Calculated properties

clean Ag(111) surface, surface Ag atom (bonded to 9 Ag, and to Zn of the adsorbate; level with the adsorbate-free surface's top heavy atom; one of 3 alike) beside the adsorbed product of the step ZnEt2 → ZnEt* + Et*, θ = 0.87 nm⁻² by RPBE ΔSCF on r²SCAN+rVV10 geometries (remark: its lab check passed, but had no case like this; the product may have lower forms) => Ag 3d5/2 binding energy (referenced to the Fermi level, calibrated to one measured line) 368.31 eV, ΔBE(Ag 3d5/2) vs. the substrate peak 0.00 eV
amorphous Al$_2$O$_3$ bearing 7.2 OH groups per square nanometer, C atom (in a molecule with no bond to the surface; bonded to 3 C and Ru; one of 2 alike) of intact adsorbed tricarbonyl(2,3-dimethylbutadiene)ruthenium, θ = 0.90 nm⁻² by PBEsol ΔSCF on r²SCAN+rVV10 geometries (remark: its lab check passed, but had no case like this; one small patch, and a learned potential made the glass; the surface is metastable, as it has a lower form) => C 1s core-level binding energy (CLBE, from the surface's pre-adsorption vacuum level, aligned to one measured peak) 290.62 eV
α-cristobalite SiO2(101) with 4.9 single silanols per nm², band of the O-H stretch of OH bonded to Hf and Si (one mode per cell) at the reacting site before the step Hf-O-H* + GaMe3 → Hf-O-GaMe2* + CH4 (earlier: HfCl4 binds at O-H and loses Cl as HCl, then H2O replaces the grafted group's Cl with OH, releasing HCl (three times)), 1.6 nm² cell by GGA-PBEsol (remark: not checked against measurements; rough, from few k-points) => infrared band strength per cell, summed over the two in-plane axes 170 km/mol
AlAs, vanadium-on-aluminum substitution, net magnetization 2 μB (q = 0), 3 μB (q = -1) by DD-r²SCAN (remark: such values missed their lab check) => vertical emission energy for recombination of a conduction band electron with the defect in charge state 0 0.38 eV, E$_{abs}$ for electron photoemission to the conduction band from q = -1 (vertical) 0.80 eV, vertical emission energy for radiative hole capture at charge state -1 1.55 eV, vertical absorption energy for exciting a valence band electron to the defect at charge 0 1.97 eV
SiO2 on Si(001), Si atom (bonded to 3 O at 1.64 to 1.65 Å and 1 Si at 2.36 Å; 1.3 Å from the defect's centre; 1.0 Å into the amorphous SiO2 from the interface) at a regular Si-Si bond with added F (charge -1; 0.3 Å into the amorphous SiO2 from the interface) in a stack by HSE06 ΔSCF (remark: atoms' shifts narrowly missed their lab check; one small model of the interface; the passivant doesn't stay bonded at the defect; the frozen core made Si's shifts 12% too large in test molecules) => change in the same atom's Si 2p binding energy on introducing the defect -0.50 eV
Si-Si bond cleavage in SiH(SiH$_3$)$_2$-SiH$_3$ (a cluster model of silicon) by HF$_2$⁻ in aqueous solution, associative attack at 1 molar etchant, with 4 more water molecules included explicitly by B3LYP-D4/C-PCM (remark: this method missed its lab check) => Gibbs free energy increase at 25 °C between the two points that define the ωB97M-V barrier 136.7 kJ/mol
Σ17 (410)[001] symmetric tilt grain boundary in fcc Cu, tension normal to the boundary at 0 K, lateral lattice fixed, 54-site bicrystal, minimum width 3.6 Å, boundary spacing 12 Å, 450 eV cutoff by r²SCAN (remark: not checked against measurements; usually a few % past an instability) => ideal tensile strength (ITS, max. normal stress) 15.0 GPa
reaction NiCp(NO)* → Ni(cyclo[CCHCHCHCH])(NO)* + H* on Si-terminated NiSi2(111) precovered with 7.8 H per nm², supercell area of 1.15 nm² by RPBE//rev-vdW-DF2 (remark: the layer rearranges into a higher form than its reference, and a lower one may exist; the surface itself rearranges; the reactant is unbound in this method, so this means little) => barrier height from the adsorbed reactant to the transition state 1.64 eV
3C-SiC in F-43m, P on Si's site next to a vacancy of Si, 3C polytype, charge 0, spin 3/2, about Cs symmetry, nucleus: C with 1 P at 1.75 Å and 2 Si at 1.86 Å, 3.4 Å from the atom with the most spin by HSE => A(¹³C) principal value (smallest in magnitude) 33.2 MHz, ¹³C hyperfine tensor eigenvalue with the second-largest absolute value 33.5 MHz, ¹³C hyperfine tensor eigenvalue with the largest absolute value 68.2 MHz, part of the ¹³C hyperfine constant a$_{iso}$ due to core-electron spin polarization -13.1 MHz
rhombohedral LaAlO3 in R-3c, Si on La's site by HSE => nearest-neighbor Si-O distance (charge state +1) 1.71 angstrom, distance of the Si atom from the lattice site, charge +1 1.27 angstrom, nearest-neighbor Si-O distance (charge state -1) 1.82 angstrom, distance of the Si atom from the lattice site, charge -1 0.79 angstrom
BAs in F$\bar{4}$3m, uniaxial tension along [100] superimposed on a constant hydrostatic pressure of 4 GPa, other stress components relaxed, stress and strain relative to the hydrostatic state by r²SCAN => volume change at 30% tensile strain 25.3 %, volume change at 32.5% tensile strain 26.9 %, volume change at 35% tensile strain 28.6 %, volume change at 37.5% tensile strain 29.1 %
free-standing HfO$_2$ slab (parent phase: polar orthorhombic Pca21, orientation: (101), cation layers: 8), polar c axis, 1 O replaced with Cl (2 Cl per O) on each face of a 36 Å² surface cell by r²SCAN+rVV10 (remark: not checked against measurements) => bulk energy of the parent phase with respect to monoclinic P21/c bulk 44.8 meV per cation
In-Ga-O in the amorphous phase (In:Ga at. ratio 2:1), O atom (bonded to 3 In and 1 Ga; 2.40 Å from the defect) at interstitial H (charge -1; as H on metal; nearest metals Ga at 1.7 Å, In at 1.9 Å, Ga at 3.0 Å, In at 3.2 Å and In at 3.4 Å) by LAK on r²SCAN geometries (remark: such values missed their lab check; a learned potential made the glass; the structure isn't a minimum in HSE06; usually not the lowest form at this charge) => ¹⁷O quadrupole coupling constant (C_Q) -2.22 MHz
beta-Si3N4 in P63/m, P on Si's site next to Ti on Si's site, charge 0, spin 1/2, about C1 symmetry by HSE => sum of N atomic spin populations 0.10 electrons, sum of P atomic spin populations 0.01 electrons, sum of Si atomic spin populations 0.06 electrons, sum of Ti atomic spin populations 0.83 electrons
reaction Hdmap* → dmap* + H* on Al-terminated NiAl(100), Hdmap: 1-dimethylamino-2-propanol, dmap: 1-dimethylamino-2-propoxide by r²SCAN+rVV10//rev-vdW-DF2 (remark: the same calculation in rev-vdW-DF2 missed its lab check) => barrier height from the adsorbed reactant to the transition state 0.18 eV, apparent activation barrier, referenced to the gas-phase reactant -1.62 eV
a C vacancy near the interface of SiO2 on 4H-SiC(1-100), 3.7 Å into the 4H-SiC from interface 1, at a site bonded to 4 Si by HSE (remark: one site in one model; this method missed its lab check) => Franck–Condon level for +1 → 0 above the valence band top of 4H-SiC 2.46 eV, reorganisation energy released in charge state 0 after vertical charge transition from +1 0.85 eV, Franck–Condon level for 0 → +1 above the valence band top of 4H-SiC 0.81 eV, reorganisation energy released in charge state +1 after vertical charge transition from 0 0.80 eV, total mass-weighted displacement, +1/0 3.5 amu^½ Å